DFT results

| Compound | Symmetry | System | Functional | Remark | Most stable charge state (at the core, Fermi level at mid-gap) [e] | Most stable charge state (in the bulk, Fermi level at mid-gap) [e] | Transition level above the bulk valence band (0/-2, at the core) [eV] | Transition level above the bulk valence band (-2/-3, at the core) [eV] | Transition level above the bulk valence band (0/-2, in the bulk) [eV] |
|---|---|---|---|---|---|---|---|---|---|
| cubic GaAs | F-43m | O_i at the As-terminated core of the 90° Shockley partial, Burgers vector 1/6⟨112⟩, line along ⟨110⟩, glide plane (111), core structure: glide set, with the double-period reconstruction, one defect per 16.0 Å of line | HSE06 on r2SCAN geometries | not checked against measurements | 0.00 | 0.00 | 0.75 | 1.02 | 1.26 |